{"formula": "(2×1)-reconstructed Si0.5Ge0.5(100) surface with each dimer atom capped by a single H", "case": "band of the skeletal bend at N bonded to two C and Hf (mixed with the skeletal bend at Hf bonded to three N and Si; 3 modes per cell) at the reacting site after the step Si-H* + Hf(NEtMe)4 → Si-Hf(NEtMe)3* + HNEtMe, simulation cell of 1.2 nm²", "xc": "PBEsol", "remark": "not checked against measurements; one random arrangement of the alloy; the product may have lower forms; rough, from few k-points", "in-plane IR intensity per cell (x + y) [km/mol]": 18}
{"formula": "amorphous SiO2 with 4.1 OH per nm²", "case": "band of the Si-O stretch of OH bonded to Si (mixed with the bend of OH bonded to Si; motion of the slab's own bonds; the higher in wavenumber of 2 such; one mode per cell) at the reacting site before the step O-H* + O-SiH3* → (O)2SiH2* + H2 (earlier: SiH3(NiPr2) binds at O-H and loses NiPr2 as HNiPr2), 1.5 nm² cell", "xc": "PBEsol", "remark": "not checked against measurements; one small patch, and a learned potential made the glass", "out-of-plane IR intensity per cell [km/mol]": 3.4}
{"formula": "(111)-oriented silicon with hydrogen surface termination outside the reaction site", "case": "band of the umbrella of SiH3 bonded to Si (2 modes per cell) at the reacting site after the step Si2H6(g) → SiH3* + SiH3* (at two neighbouring top atoms (bare Si and bare Si)), simulation cell of 1.2 nm²", "xc": "rev-vdW-DF2", "remark": "not checked against measurements; the product may have lower forms", "out-of-plane IR intensity per cell [km/mol]": 170}
{"formula": "hydroxylated m-HfO2(-111) (2.3 terminal OH and 2.3 μ-OH per nm²)", "case": "band of the O-H stretch of OH bonded to Hf (one mode per cell) at the reacting site before the step O-H* + ZrCl4 → O-ZrCl3* + HCl, simulation cell of 1.3 nm²", "xc": "r2SCAN+rVV10", "remark": "not checked against measurements", "out-of-plane IR intensity per cell [km/mol]": 12}
{"formula": "a-InGaZnO4 surface at a coverage of 6.9 OH/nm²", "case": "band of the Si-H stretch of SiH2 bonded to two O (2 modes per cell) at the reacting site after the step O-SiH2(NHtBu)* + H2O → O-SiH2(OH)* + tBuNH2 (earlier: SiH2(NHtBu)2 binds at O-H and loses NHtBu as tBuNH2), simulation cell of 1.2 nm²", "xc": "PBEsol", "remark": "not checked against measurements; one small patch, and a learned potential made the glass; the product may have lower forms; rough, from few k-points", "in-plane IR intensity per cell (x + y) [km/mol]": 220}
{"formula": "β-Si3N4(0001) with NH2 and NH coverages of 6.0 and 6.0 nm⁻²", "case": "band of the scissor of NH2 bonded to Si (3 modes per cell) at the reacting site before the step N-H* + Si(nPr)Cl3 → N-Si(nPr)Cl2* + HCl, simulation cell of 1.5 nm²", "xc": "PBEsol", "remark": "not checked against measurements; rough, from few k-points", "in-plane IR intensity per cell (x + y) [km/mol]": 24}
{"formula": "Ru(0001), with a quarter layer of O in hcp hollows (2×2)", "case": "band of the torsion of CH3 bonded to C (mixed with the motion of the slab's own bonds; one mode per cell) at the reacting site after the step ZnEt2 → ZnEt* + Et*, simulation cell of 1.0 nm²", "xc": "r2SCAN+rVV10", "remark": "not checked against measurements; the product may have lower forms", "out-of-plane IR intensity per cell [km/mol]": 0.7}
{"formula": "α-Al2O3(0001) (hydroxylated, bridging OH: 15.3 nm⁻²)", "case": "band of the C-O stretch of CO bonded to Ru (the higher in wavenumber of 2 such; one mode per cell) at the reacting site after the step Ru(dmbd)(CO)3 → Ru(dmbd)(CO)2* + CO (dmbd = 2,3-dimethylbutadiene), simulation cell of 1.4 nm²", "xc": "PBEsol", "remark": "not checked against measurements; the product may have lower forms", "out-of-plane IR intensity per cell [km/mol]": 5.6}
{"formula": "OH/H-terminated AlN(10-10) (one OH on each surface Al, one H on each surface N)", "case": "band of the torsion of CH3 bonded to N (mixed with the skeletal bend at Hf bonded to three N and two O; 3 modes per cell) at the reacting site after the step O-H* + Hf(NMe2)4 → O-Hf(NMe2)3* + HNMe2, simulation cell of 0.9 nm²", "xc": "PBEsol", "remark": "not checked against measurements; the product may have lower forms; less sure, as it couples to atoms that were held; rough, from few k-points", "in-plane IR intensity per cell (x + y) [km/mol]": 85}